r²SCAN+rVV10 predicts that the tetragonal CuInS₂(110)/tetragonal CuGaSe₂(110) interface has a hole barrier from CuInS₂ into CuGaSe₂ of -0.17 eV.